r²SCAN+U+rVV10 run on trigonal RbYVBr6 (P-31c) finished: net magnetization = 0.11 T
r²SCAN+rVV10 run on rhombohedral Y8P3Te3Se (R-3m) finished: partial DOS of Y 4d states at EF per eV and Y atom = 0.61, partial DOS of P 3p states at EF per eV and P atom = 0.062, partial DOS of Te 5s states at EF per eV and Te atom = 0.004, partial DOS of Te 5p states at EF per eV and Te atom = 0.079, partial DOS of Se 4p states at EF per eV and Se atom = 0.037
r2SCAN meta-GGA run on orthorhombic Sr2MgCuZn2 (Ibam) finished: reflection dip wavelength λ_dip = 560 nm, reflectivity at the dip = 63 %
r²SCAN+rVV10 run on BaSn2Te3 (P-3m1) finished: ΔE(VB1–VB2) = 0.98 eV
r2SCAN meta-GGA run on orthorhombic ordered Hf0.5Zr1.5Ni (Fmm2) finished: DOS(EF) (with SOC) = 0.83 per eV per atom, cohesive energy with SOC = 5.63 eV per atom
r²SCAN+U run on CoFeSbO6 (P-31c) finished: Co local moment = 1.04 μ_B, Fe local moment = 4.05 μ_B, O local moment = 0.08 μ_B
r2SCAN meta-GGA run on tetragonal WNi15Al4 (P4/mmm) finished: net spin magnetic moment including spin–orbit interaction = 2.13 μB per formula unit
r²SCAN+rVV10 run on monoclinic CsTcBr6 (C2/m) finished: E_form = -0.85 eV per atom
r2SCAN meta-GGA run on tetragonal Sr2YRh4Sn3 (P-4m2) finished: E_form = -0.73 eV per atom
r2SCAN meta-GGA run on orthorhombic BaMg3Pd2 (Cmcm) finished: real part ε1 of the complex permittivity for 633 nm light = -10, Im(ε) at 633 nm = 9.1
r2SCAN meta-GGA run on β-RbCuC2 finished: Bader partial charge averaged over Rb sites = 0.84 e, Bader partial charge averaged over Cu sites = 0.39 e, Bader partial charge averaged over C sites = -0.61 e
r²SCAN+U run on orthorhombic RbCe2Br7 (Cmmm) finished: electron effective mass mn* (density of states) = 38 m_0, effective conduction band density of states (300 K) = 5.8e+21 cm⁻³, E(next same-spin CB) − E(lowest CB) = 0.00 eV, mh* (DOS) = 30 m_0, NV (300 K) = 4.1e+21 cm⁻³, energy separation to the next valence band of the same spin = 0.00 eV
r2SCAN meta-GGA run on tetragonal Pd4Au3Sn (I4/mmm) finished: imaginary part of the dielectric constant due to interband transitions at 0.5 eV = 54, imaginary part of the dielectric constant due to interband transitions at 0.75 eV = 36, imaginary part of the dielectric constant due to interband transitions at 1 eV = 36, imaginary part of the dielectric constant due to interband transitions at 1.25 eV = 29, imaginary part of the dielectric constant due to interband transitions at 1.5 eV = 20, imaginary part of the dielectric constant due to interband transitions at 2 eV = 17
r²SCAN+rVV10 run on TlErTe2 (R-3m) finished: E_form = -1.22 eV per atom
r2SCAN meta-GGA run on monoclinic Ba2Ca3Pt2 (C2/m) finished: Bader partial charge averaged over Ba sites = 0.88 e, Bader partial charge averaged over Ca sites = 0.98 e, Bader partial charge averaged over Pt sites = -2.34 e
r²SCAN+rVV10 run on CsNaHgSe2 (Cmme) finished: G = 9.4 GPa, E = 24.0 GPa, Poisson's ratio = 0.28, ρ = 5.27 g/cm^3, bulk modulus B = 17.9 GPa, AU = 0.20
r2SCAN meta-GGA run on monoclinic Zn5In (C2/m) finished: imaginary part of the dielectric constant due to interband transitions at 3 eV = 11, imaginary part of the dielectric constant due to interband transitions at 5 eV = 1.8
HSE06 hybrid DFT run on monoclinic Hf2Te3 (C2/m) finished: calculated E_gap = 0.00 eV
r2SCAN meta-GGA run on cubic Na8VAs4 (Fd-3m) finished: net magnetization = 0.037 T, spin polarization at EF = 100 %
r²SCAN+rVV10 run on YTeAt (Pmmn) finished: conduction-band effective mass = 0.74 m_0
r2SCAN meta-GGA run on orthorhombic Ca2CuAg3 (Fmmm) finished: imaginary part of the dielectric constant due to interband transitions at 0.5 eV = 23, imaginary part of the dielectric constant due to interband transitions at 0.75 eV = 5.8, imaginary part of the dielectric constant due to interband transitions at 1 eV = 5.2, imaginary part of the dielectric constant due to interband transitions at 1.25 eV = 24, imaginary part of the dielectric constant due to interband transitions at 1.5 eV = 16, imaginary part of the dielectric constant due to interband transitions at 2 eV = 10
r2SCAN meta-GGA run on trigonal V3W2Cr4 (P-3m1) (remark: metallic, and in good metals electrons carry most of the heat) finished: Pugh ratio (K/G) = 2.54, longitudinal acoustic velocity = 6.17 km s⁻¹, transverse wave speed cT = 3.13 km s⁻¹, average sound velocity = 3.51 km s⁻¹, TD = 445 K, κL,min = 1.3 W m⁻¹ K⁻¹
r²SCAN+rVV10 run on orthorhombic Rb2BaTlAs2 (Pmc21) finished: DOS(EF) (with SOC) = 0.27 per eV per atom
r²SCAN+rVV10 run on hexagonal Sr2PdCuSb2 (P-6m2) finished: per-atom electron population of the occupied Pd(4d) states = 9.5, occupied Pd 4d band centre relative to EF = -2.63 eV, per-atom electron population of the occupied Cu(3d) states = 9.8, occupied Cu 3d band centre relative to EF = -2.74 eV, per-atom electron population of the occupied Sb(5s) states = 1.7, occupied Sb 5s band centre relative to EF = -9.29 eV
r2SCAN meta-GGA run on Y3Ru2Pt (P4/mmm) finished: K0 = 121 GPa
r2SCAN meta-GGA run on rhombohedral Y2Ni2Zn15 (R-3m) finished: bare plasma frequency ωpl = 3.85 eV, square root of the mean-square Fermi velocity = 4.51 ×10⁵ m/s, bulk resistivity × electron mean free path = 16.4 ×10⁻¹⁶ Ω m², plasma frequency along the direction where it is lowest = 3.41 eV, ħω_p (max) = 4.60 eV, resistivity × MFP along the best axis = 11.9 ×10⁻¹⁶ Ω m²
r²SCAN+rVV10 shifted to the HSE06 gap run on Na2BCl5 (Cm) finished: refractive index in the long-wavelength limit = 1.58, clamped-ion dielectric permittivity ε(∞) = 2.51, n(589 nm) = 1.60, birefringence in the long-wavelength limit = 0.090, Δn at 589 nm = 0.097, Abbe number = 43
r²SCAN+rVV10 run on orthorhombic YInS3 (Ama2) finished: per-atom electron population of the occupied Y(4d) states = 1.7, per-atom electron population of the occupied In(5s) states = 0.9, centroid of the occupied In 5s PDOS (E_VBM = 0) = -6.03 eV, per-atom electron population of the occupied In(5p) states = 1.5, per-atom electron population of the occupied S(3p) states = 4.7, centroid of the occupied S 3p PDOS (E_VBM = 0) = -1.77 eV
r2SCAN meta-GGA run on cubic CaYRu4 (F-43m) finished: optical absorption per unit volume of a small spherical particle in water between 400 and 700 nm = 13 μm²/μm³, optical absorption per unit volume of a small spherical particle in water between 700 and 1350 nm = 2.6 μm²/μm³
r2SCAN meta-GGA run on rhombohedral Cu2CrTi3S8 (R-3m) finished: Bader partial charge averaged over Cu sites = 0.62 e, Bader partial charge averaged over Cr sites = 1.40 e, Bader partial charge averaged over Ti sites = 1.82 e, Bader partial charge averaged over S sites = -1.01 e
r2SCAN meta-GGA run on cubic KAg3S2 (Fd-3m) finished: Bader partial charge averaged over K sites = 0.81 e, Bader partial charge averaged over Ag sites = 0.30 e, Bader partial charge averaged over S sites = -0.86 e
r2SCAN meta-GGA run on orthorhombic YNiZn (Pmma) finished: density of states at the Fermi energy = 0.62 per eV per atom